formula & symmetry & system & method & remark & result & experiment \\
\hline
ZrN & Fm-3m & free-standing 1.78 nm thick (110) film, 11 atomic layers & PBEsol on rescaled r2SCAN geometries & - & maximum magnetic moment per atomic site 0.15 μB; lowest site magnetic moment (largest moment taken as positive) -0.01 μB; sum of local magnetic moments per 22-atom cell 0.27 μB & - \\
bare wurtzite ZnO(10-10) & - & ordered monolayer of the carboxylic acid C13H23F3O2 (R-COOH → RCOO* + H*, R = 12,12,12-trifluorododecyl, H* on a surface anion), 2.98 molecules per nm², 1 per cell & BEEF-vdW on rev-vdW-DF2 geometries & not checked against measurements & reaction energy per molecule relative to the uncoated surface and gas-phase molecules (negative = favorable) -3.06 eV & - \\
wurtzite GaN & P63mc & Be on Ga's site next to Mn on Ga's site, charge -1, spin 2, about Cs symmetry, nucleus: Be with 4 N at 1.82 to 1.83 Å, part of the defect, 3.13 Å from the atom with the most spin & DD-PBE0 on HSE06 geometries & - & A$_{iso}$(⁹Be) -0.87 MHz; ⁹Be anisotropic hyperfine parameter b (A∥ = a + 2b) -0.35 MHz; ⁹Be nuclear quadrupolar coupling constant C$_{Q}$ 0.11 MHz; spin-up minus spin-down electron count in the atom's Voronoi cell 0.013 electrons & - \\
HfO2 & Pca21 & Sc on Hf's site next to Zr on Hf's site, charge 0, spin 1/2, about C1 symmetry, nucleus: Zr with 7 O at 2.02 to 2.29 Å, part of the defect, 3.73 Å from the atom with the most spin & PBEsol on HSE06 geometries & the electron may be partly the host's own & quadrupolar coupling constant of ⁹¹Zr 20.4 MHz; spin-up minus spin-down electron count in the atom's Voronoi cell -0.001 electrons & - \\
α-cristobalite SiO$_{2}$ (101) with silanol number α$_{OH}$ = 4.9 nm⁻² (single silanols) & - & Ga atom (in a molecule with no bond to the surface; bonded to C) of intact adsorbed GaMe, surface coverage 0.61 nm⁻² & PBEsol ΔSCF on r2SCAN+rVV10 geometries & not checked against measurements; at best metastable, as a reacted form is lower & core-level Ga 2p3/2 binding-energy shift (relative to Ga bonded to C in gaseous GaMe) -1.67 eV & - \\
tetragonal RuO$_{2}$ & P4$_{2}$/mnm, no. 136 & diffusion of interstitial sulfur & RPBE on rescaled r2SCAN geometries & not checked against measurements; run without spin, though r2SCAN would give the crystal moments; a lower path may have been missed & migration energy E$_{m}$ along [001] excluding zero-point energy 1.30 eV; diffusion barrier along [001] with r2SCAN zero-point correction 1.23 eV & - \\
beta-Ga2O3 & C2/m & Zr on Ga's site next to a vacancy of Ga, on the Ga site with 4 O neighbours at a mean 1.84 Å and the Ga site with 4 O neighbours at a mean 1.84 Å, net spin 2 μB at charge +2 and 1 μB at charge +1 & DD-r2SCAN & the same atoms are lower as another defect; one charge is never the lowest (negative U); the pair isn't bound at some charges; the carrier changes its orbital on the way; one vibration describes it poorly; from an extrapolated curve; such barriers missed their lab check, and real ones can be far lower & classical electron capture barrier at charge +2 from the configuration coordinate diagram 0.16 eV & - \\
4H-SiC slab with SiO$_{2}$-covered polar surfaces & - & Si atom (bonded to 3 O at 1.63 to 1.64 Å and 1 Si at 2.41 Å; 1.4 Å from the defect's centre; 2.6 Å into the amorphous SiO2 from the interface at the Si face (0001) of 4H-SiC) at an O vacancy (charge 0; 2.7 Å into the amorphous SiO2 from the interface at the Si face (0001) of 4H-SiC) in a stack & HSE & one small model of the interface & q$_{IAO}$(Si) in the ground state 1.38 e & - \\
amorphous In-Ga-Zn oxide (In:Ga:Zn = 1:2:1) & - & Ga atom (bonded to 5 O; 3.56 Å from the defect) at interstitial H (charge +1; as a hydroxyl; nearest metals Ga at 2.3 Å, In at 2.6 Å, Ga at 2.8 Å, Ga at 2.8 Å and Ga at 2.9 Å) & r²SCAN & such values missed their lab check; a learned potential made the glass; the sign means little, as η is near 1 & ⁷¹Ga quadrupolar coupling constant C_Q 8.1 MHz; asymmetry parameter η of the electric field gradient tensor 0.94 & - \\
thermal ALD of CoSi on Co/Si-terminated CoSi(100) from Co2(CO)8, then SiH3N(CH3)2 & - & doses: 10 Pa for 2 s then 100 Pa for 10 s, with 5 s purges & a mean-field microkinetic model on r2SCAN+rVV10//rev-vdW-DF2 (worse than guessing on published processes) & this model missed its lab check; growth from the precursor alone may be false; the model has no sink for the precursor's carbon, so any that stays limits growth; saturation is unsure, as dense layers rebuild the surface; the slab's lower magnetic state isn't used; unlimited, CVD-like growth from an endless supply of gas, off the film's composition, with solid C favoured & net Co gain per ALD cycle at a substrate temperature of 300 °C 28 atoms/nm²; net Si gain per ALD cycle at a substrate temperature of 300 °C 56 atoms/nm² & - \\
hydroxylated alpha-Al$_{2}$O$_{3}$ (0001) surface with 15.3 bridging OH groups per square nanometre & - & reaction O-H* + V(NMe2)4 → O-V(NMe2)3* + HNMe2 (first ligand exchange), surface cell area 1.37 nm² & r2SCAN+rVV10 & - & d(H–N) at the TS (bond formed) 1.04 Å; d(V–O) at the TS (bond formed) 2.85 Å; transition-state interatomic distance of the O–H bond broken in the reaction 1.95 Å; transition-state interatomic distance of the V–N bond broken in the reaction 2.12 Å; lower bound on ν‡ (imaginary mode, absolute value) 33 1/cm & - \\
reaction SiH4* → SiH3* + H* on Si-terminated CoSi2(111) precovered with 2.7 Me-amd per nm² & - & 1.49 nm² cell, Me-amd: N,N'-dimethylacetamidinate & r2SCAN+rVV10//rev-vdW-DF2 & not checked against measurements; the layer rearranges into a lower form than its reference; the layer has a lower arrangement that the search missed & ΔE of reaction with adsorbates at infinite separation -1.13 eV & - \\
Ni cluster with 4 atoms on Pt(111) & - & most stable structure that is 3D or stands on the surface & r2SCAN+rVV10 & - & r$_{min}$(Ni-Ni) within the cluster 2.28 Å; shortest interatomic distance to Pt in the surface 2.50 Å; net atomic charge summed over the cluster, Bader method 1.08 e; μ$_{spin}$(cluster), Hirshfeld 4.6 μB; adhesion energy from a single-point free-cluster reference at the supported geometry (positive if bound) 9.20 eV & - \\
amorphous oxide with a metal composition of In:Ga:Zn = 2:3:1 & - & 13 O atoms (those within 4 Å of the defect) at interstitial H (charge -1; as H on metal; nearest metals In at 1.9 Å, In at 2.0 Å, Ga at 3.0 Å, Ga at 3.2 Å and In at 3.4 Å) & r²SCAN & not checked against measurements; a learned potential made the glass; the structure isn't a minimum in HSE06; usually not the lowest form at this charge; without the cell's charged background, about 0.2 eV higher per unit of positive charge & average O 1s XPS binding-energy shift (initial-state approximation, referenced to the same atoms without the defect) -0.11 eV & - \\
HCHO* → HCO* + H* on Ir(111) precovered with 2.9 CH$_{2}$CHCH$_{2}$/nm² & - & 1.03 nm² surface supercell & RPBE//rev-vdW-DF2 & any barrier to entering the layer is left out; the saddle is mainly another motion than the bond's breaking & transition-state energy relative to the gas-phase reactant 0.23 eV & - \\
C-type La$_{2}$O$_{3}$ & - & interstitial tantalum atom ($\mathrm{Ta_{i}}$) & HSE & a lower state may be missing; spin-orbit coupling matters here, and is left out; less sure for a partly filled d or f shell; r2SCAN misplaces the host's 4f levels; a charge may not be stable; the host's gap may be too narrow; this method missed its lab check & (0/+1) level relative to the valence band maximum 4.38 eV; donor ionization energy (0/+1) 0.57 eV; acceptor ionization energy (-1/0) 4.52 eV; (-1/0) level's depth below the conduction band minimum 0.43 eV & - \\
Si(111) slab with H atoms on the remaining surface sites & - & band of the bend of SiH bonded to three Si (4 modes per cell) beside the reacting site before the step B2H6(g) → BH3* + BH3(g) (at two neighbouring top atoms (bare Si and bare Si)), 1.2 nm² supercell & rev-vdW-DF2 & not checked against measurements & infrared intensity per cell for polarization perpendicular to the surface 0.0 km/mol & - \\
clean TiO$_{2}$ anatase (101) & - & ordered monolayer of the carboxylic acid C12H22O2 (R-COOH → RCOO* + H*, R = undec-10-enyl, H* on a surface anion), 1-molecule cell, 2.58 molecules/nm² & rev-vdW-DF2 & this kind of calculation missed its lab check; such changes were mostly too negative & change in work function after coating, taken as the vacuum-level step with band bending neglected -1.28 eV & - \\
HfZrO4 & Pc & Al on Zr's site next to interstitial H, net spin 1 μB at charge -1 and 0 μB at charge -2, in a metastable form at charge -1 & HSE & one charge is never the lowest (negative U); such values missed their lab check & E$_{rel}$ (q = -1, from the q = -2 geometry) 1.85 eV; Huang–Rhys factor on the q = -1 potential energy surface, starting from the q = -2 structure 71; effective vibrational quantum ħΩ at charge -1 along the generalized coordinate Q between charge states -1 and -2 23 meV; E$_{rel}$ (q = -2, from the q = -1 geometry) 2.44 eV; Huang–Rhys factor on the q = -2 potential energy surface, starting from the q = -1 structure 75; effective vibrational quantum ħΩ at charge -2 along the generalized coordinate Q between charge states -1 and -2 30 meV & - \\
zirconium at the coincidence-lattice interface of copper (111) with the aluminum-terminated (0001) face of α-phase Al$_{2}$O$_{3}$ & - & one impurity atom per 0.72 nm², near-coincidence match of 13:4 surface cells, in-plane rotation 13.9°, misfit accommodated by straining Al$_{2}$O$_{3}$ -4.2% and -4.2% & GGA-PBEsol & the same calculation in r2SCAN missed its lab check; an idealized interface, with no sites tried inside the Al2O3; the cell's two interfaces act on each other across the thin layer; the fracture surfaces are metastable & solute-induced change in the work of separation per solute atom in the Rice-Wang model, solute on the Cu side after fracture (negative = embrittling) 1.43 eV & - \\
monoclinic ZrO$_{2}$ & P2$_{1}$/c, no. 14 & substitutional lead on the zirconium site ($\mathrm{Pb_{Zr}}$), charge -1, spin 1/2, about C1 symmetry, nucleus: O with 2 Zr at 2.00 to 2.10 Å and 1 Pb at 2.19 Å, 2.19 Å from the atom with the most spin & HSE & this charge is never the stable one & oxygen-17 hyperfine interaction tensor eigenvalue closest to zero -47.7 MHz; intermediate-magnitude principal value of the ¹⁷O hyperfine tensor -48.0 MHz; principal component of A(¹⁷O) with the largest absolute value -92.9 MHz; core-polarization contribution to the ¹⁷O isotropic hyperfine coupling constant 12.0 MHz & - \\
zinc-blende GaAs & F-43m & Mo on Ga's site, in its lowest form at each charge & r²SCAN & the spin is unsure; one charge would lose its carrier to a band & acceptor ionization energy (-1/0) 1.01 eV; rate of change with pressure of E$_{T}$ − E$_{V}$ for the (0/-1) level -4 meV/GPa; pressure coefficient of E$_{C}$ − ε(0/-1) 115 meV/GPa & GaAs (F-43m): defect level below the conduction band 0.806 eV (for Mo, acceptor, substitutional, Ga site uncertain, luminescence) \\
phosphorus-doped oxide (PSG) with 1 P per 8 Si (Si$_{32}$P$_{4}$O$_{74}$ cell) & - & reaction P-O + HBr → P-Br + H-O of one molecule with one P-O bond, at a representative 1.54 Å P–O bond, attacked P coordinated by 4 O, leaving O by 1 P and 1 Si, P–O–Si angle 157° & r2SCAN+rVV10 & the glass is a bond-switching model; rough, as the saddle's unstable mode wasn't resolved & ΔE$_{ZPE}$ at the TS (vs. free gas + empty glass) 0.10 eV & - \\
single Cl atom inserted into amorphous Ta$_{50}$N$_{32}$O$_{18}$ & - & in one cell, at the most stable site, with nearby atoms Ta 2.56, Ta 2.58, O 2.78, O 2.90, O 2.91, Ta 3.13 Å away, without zero-point energy & RPBE on rescaled r2SCAN geometries & not checked against measurements; a most stable site has a host atom moved to another place, and a lower one may have been missed; a learned potential made the glass & absorption energy per atom at the most stable site relative to Cl$_{2}$ gas -1.13 eV & - \\
amorphous GaZnO_x (Ga/Zn = 1/2) & - & Zn atom (bonded to 4 O; 3.35 Å from the defect) at an O vacancy holding one H (charge -1; as H on metal; the missing O was bonded to 1 Ga and 2 Zn; nearest metals Zn at 1.4 Å, Ga at 1.6 Å, Zn at 2.3 Å, Zn at 3.2 Å and Zn at 3.3 Å) & LAK on r2SCAN geometries & such values missed their lab check; a learned potential made the glass; metals trap two of the electrons, and in HSE06 such forms are almost never as stable as charge +1 & ⁶⁷Zn quadrupolar coupling constant C_Q 32.5 MHz & - \\
As dangling-bond defect (two Ga back bonds) in the near-interface region of the Al$_{2}$O$_{3}$/GaAs(001) stack with As-terminated GaAs & - & 0.7 Å into the GaAs from interface 1, the upper As-terminated (001) face of GaAs against Al2O3, total charge +1, reaction: As-H → bare As + H in a nearby bond & r²SCAN & one path at one site in one model; the bonds that change differ from those named; not checked against measurements & energy of the initial state relative to the neutral passivated site alone and a hole at the valence edge of GaAs 0.32 eV; final-state energy relative to the neutral passivated site and a hole at the GaAs valence-band maximum 1.18 eV & - \\
surface reaction CH$_{3}$(a) → CH$_{2}$(a) + H(a) on Mo(321) with CH$_{3}$ preadsorbed at 7.2 nm⁻² & - & 1.11 nm² surface supercell & harmonic transition-state theory on r2SCAN+rVV10//rev-vdW-DF2 & the same calculation in rev-vdW-DF2 missed its lab check on clean surfaces' barriers; the search may have missed a lower arrangement of the layer & decadic logarithm of the forward rate coefficient in s⁻¹ at 200 °C 9.4; decadic logarithm of the forward rate coefficient in s⁻¹ at 300 °C 10.0; decadic logarithm of the forward rate coefficient in s⁻¹ at 400 °C 10.5; log10 of the reverse rate coefficient in s⁻¹ per surface site at 300 °C, for unit coverages of the reacting species 4.1 & - \\
amorphous InGaO_x (In/Ga = 1/1) & - & O atom (neighbours In at 2.05 Å (which has 4 O), In at 2.16 Å (5 O), In at 2.31 Å (6 O), In at 2.35 Å (6 O); 2.18 Å from the defect) at an O vacancy (charge +2; the missing O was bonded to 3 In and 1 Ga; nearest metals In at 2.4 Å, In at 2.4 Å, Ga at 2.5 Å, In at 2.6 Å and Ga at 3.1 Å), broadening width 1 eV, energies corrected to reproduce the experimental peak in ZnO & r2SCAN with a full core hole & such values missed their lab check; a learned potential made the glass; includes a lasting rearrangement of the glass & oxygen K-edge photoabsorption onset (defined by σ reaching 0.25 Mb) 531.55 eV; absorption-weighted mean photon energy ⟨E⟩ at the O K edge from 528 to 548 eV 538.17 eV; energy position of peak 1 of 3 in the O K-edge X-ray absorption near-edge structure 533.1 eV; O K-edge NEXAFS peak energy (2nd peak out of 3) 537.7 eV; oxygen K-edge NEXAFS peak position (3rd peak out of 3) 542.2 eV & - \\
Al(CH3)2 adsorbed on Al-terminated RuAl(100) precovered with 1.9 chd per nm² & - & 1.61 nm² cell, chd: 1,3-cyclohexadiene & rev-vdW-DF2 & this method missed its lab check on clean surfaces; the program warned about an electronic state; the clean surface's cell may differ in width & coverage-induced change in adsorption energy from the clean surface (positive if weaker) -0.26 eV & - \\
amorphous In-Ga-Zn oxide (In:Ga:Zn = 1:4:1) & - & H atom (neighbours Zn at 1.72 Å (which has 4 O), Ga at 1.82 Å (4 O); nearest O at 2.52 and 2.63 Å) at an O vacancy holding one H (charge -1; as H on metal; the missing O was bonded to 1 In, 1 Ga and 1 Zn; nearest metals Zn at 2.2 Å, Ga at 2.2 Å, In at 2.5 Å, Ga at 2.8 Å and Zn at 3.1 Å) & r²SCAN & such values missed their lab check, which had only other elements; a learned potential made the glass; it may ionize in a larger cell; metals trap two of the electrons, and in HSE06 such forms are almost never as stable as charge +1 & C_Q(²H) 0.061 MHz; asymmetry parameter η of the electric field gradient tensor 0.10 & - \\
amorphous GaZnO_x (Ga/Zn = 2/1) & - & O vacancy holding one H (charge 0; with one electron trapped on metals) & LAK on r2SCAN geometries & not checked against measurements; a learned potential made the glass; such forms are almost never the stable ones; some sites may ionize in a larger cell; some sites aren't minima in HSE06 & σ of the entire EPR pattern (In, Ga and H hfs), avg. of 26 sites 106.6 mT; narrowest overall EPR linewidth (standard deviation) from In, Ga and H hyperfine interactions across 26 sites 42.3 mT; square root of the second central moment of the full In, Ga and H EPR hyperfine pattern, maximum over 26 sites 171.8 mT; 1σ spread over 26 sites in the rms width of the full EPR spectrum due to In, Ga and H hyperfine splittings 36.4 mT & - \\
a shorted capacitor of polar (Pca21) Hf0.5Zr0.5O2 (001) between W(110) electrodes & - & 8 cation planes thick, ordered alloy, bcc W strained to fit the film, abrupt single-domain model, polarization counted from cubic fluorite, with Y in place of all the outermost cations and 1/2 O removed for each outermost cation at its top interface, polarized away from the top interface & LDA on r2SCAN+rVV10 geometries & not checked against measurements & E$_{z}$ in the film (+z along the out-of-plane polarization) -3.0 MV/cm & - \\